{"compound": "cubic Y2O3", "space_group": "Ia-3", "system": "Bi on Y's site, on the Y site with 6 O neighbours at a mean 2.28 Å, net spin 0 μB at charge -2 and 1 μB at charge -3, in a metastable form at charge -3", "method": "r2SCAN", "remark": "one charge is never the lowest (negative U); one charge would lose its carrier to a band; the host also self-traps holes; from an extrapolated curve; such barriers missed their lab check, and real ones can be far lower", "ΔEb for h⁺ capture (Marcus), initial charge state -3 [eV]": 2.33}
{"compound": "4H-SiC", "space_group": "No. 186", "system": "defect pair of a chlorine atom occupying a carbon lattice site and a fluorine interstitial defect, hexagonal C site, spin moment 0 μB in charge state 0 and 1 μB in charge state -1, metastable in charge state 0", "method": "DD-r²SCAN", "remark": "a lower electronic state was found; the carrier changes its orbital on the way; such barriers missed their lab check, and real ones can be far lower", "activation barrier for capture of an electron at charge 0, Marcus model [eV]": 0.00, "ΔEb for h⁺ capture (Marcus), initial charge state -1 [eV]": 2.50}
{"compound": "c-In2O3", "system": "calcium atom occupying an indium lattice site, at the In site with 6 O neighbors (average distance 2.18 Å), spin moment 1 μB in the 0 charge state and 0 μB in the -1 charge state", "method": "HISS", "remark": "the same atoms are lower as another defect; from an extrapolated curve; such barriers missed their lab check, and real ones can be far lower", "activation barrier for capture of an electron at charge 0, Marcus model [eV]": 0.24}
{"compound": "c-Si", "system": "defect pair of a substitutional platinum dopant and a substitutional selenium dopant, total magnetic moment 0 μB for q = +2 and 1 μB for q = +1", "method": "HSE06", "remark": "such barriers missed their lab check, and real ones can be far lower", "activation barrier for capture of an electron at charge +2, Marcus model [eV]": 1.00, "classical hole-capture energy barrier from the crossing of the configuration-coordinate curves, initial charge +1 [eV]": 0.05, "ΔEb for h⁺ capture (Marcus), initial charge state +1 [eV]": 0.05}
{"compound": "hafnon (HfSiO4)", "system": "boron atom occupying a silicon lattice site, total magnetic moment 2 μB for q = +1 and 1 μB for q = 0", "method": "HISS", "remark": "the same atoms are lower as another defect; the carrier changes its orbital on the way; such barriers missed their lab check, and real ones can be far lower", "ΔEb for h⁺ capture (Marcus), initial charge state 0 [eV]": 0.02}
{"compound": "α-quartz SiO2", "space_group": "P3221", "system": "S on O's site next to Sn on Si's site, net spin 0 μB at charge +2 and 1 μB at charge +1, in a metastable form at charge +1", "method": "HISS", "remark": "it has rearranged away from the named sites; one charge is never the lowest (negative U); one vibration describes it poorly; such barriers missed their lab check, and real ones can be far lower", "activation barrier for capture of an electron at charge +2, Marcus model [eV]": 2.07, "classical hole-capture energy barrier from the crossing of the configuration-coordinate curves, initial charge +1 [eV]": 0.26, "ΔEb for h⁺ capture (Marcus), initial charge state +1 [eV]": 0.06}
{"compound": "zinc blende GaAs", "system": "defect pair of a selenium atom occupying an arsenic lattice site and a hydrogen interstitial defect, total spin moment of 0 μB in the +2 charge state and 1 μB in the +1 charge state, with a metastable structure in the +1 charge state", "method": "HISS", "remark": "one charge is never the lowest (negative U); the pair isn't bound at some charges; such barriers missed their lab check, and real ones can be far lower", "activation barrier for capture of an electron at charge +2, Marcus model [eV]": 0.02, "classical hole-capture energy barrier from the crossing of the configuration-coordinate curves, initial charge +1 [eV]": 0.32, "ΔEb for h⁺ capture (Marcus), initial charge state +1 [eV]": 0.33}
{"compound": "alpha-GaN", "system": "defect pair of a magnesium atom occupying a gallium lattice site and a zinc atom occupying a gallium lattice site, total magnetic moment 2 μB for q = 0 and 1 μB for q = -1", "method": "HSE06", "remark": "depends on the cell's size; such barriers missed their lab check, and real ones can be far lower", "ΔEb for h⁺ capture (Marcus), initial charge state -1 [eV]": 0.00}
{"compound": "α-quartz GeO2", "space_group": "No. 152", "system": "yttrium atom occupying a germanium lattice site, total magnetic moment 2 μB for q = +1 and 1 μB for q = 0", "method": "HISS", "remark": "it has rearranged away from the named sites; the same atoms are lower as another defect; the spin is unsure; a real capture probably passes through an excited state; one vibration describes it poorly; such barriers missed their lab check, and real ones can be far lower", "activation barrier for capture of an electron at charge +1, Marcus model [eV]": 1.51, "ΔEb for h⁺ capture (Marcus), initial charge state 0 [eV]": 0.00}
{"compound": "ordered Hf0.5Zr0.5O2", "space_group": "No. 7", "system": "defect pair of a tungsten atom occupying a hafnium lattice site and a hydrogen interstitial defect, total spin moment of 1 μB in the +2 charge state and 2 μB in the +1 charge state, with a metastable structure in the +1 charge state", "method": "DD-r²SCAN", "remark": "the pair isn't bound at some charges; the host also self-traps holes; such barriers missed their lab check, and real ones can be far lower", "ΔEb for h⁺ capture (Marcus), initial charge state +1 [eV]": 1.70}
{"compound": "monoclinic HfO2", "system": "defect pair of a tin atom occupying a hafnium lattice site and a hydrogen interstitial defect, total spin moment of 0 μB in the -1 charge state and 1 μB in the -2 charge state, with a metastable structure in the -1 charge state", "method": "r2SCAN", "remark": "one charge is never the lowest (negative U); the pair isn't bound at some charges; the host also self-traps holes; from an extrapolated curve; such barriers missed their lab check, and real ones can be far lower", "ΔEb for h⁺ capture (Marcus), initial charge state -2 [eV]": 2.11}
{"compound": "alpha-Al2O3", "system": "tellurium atom occupying an oxygen lattice site, total magnetic moment 0 μB for q = +4 and 1 μB for q = +3", "method": "HISS", "remark": "it has rearranged away from the named sites; one charge is never the lowest (negative U); an unsure charge correction; such barriers missed their lab check, and real ones can be far lower", "activation barrier for capture of an electron at charge +4, Marcus model [eV]": 1.98, "classical hole-capture energy barrier from the crossing of the configuration-coordinate curves, initial charge +3 [eV]": 1.03, "ΔEb for h⁺ capture (Marcus), initial charge state +3 [eV]": 0.83}